Calculated properties

Ga2 O6 Sr3 (Pbcn) by DFT-r2SCAN -> energy of formation -2.6 eV per atom
CsCl-type LiMg by DFT-r2SCAN -> energy of formation -0.1 eV per atom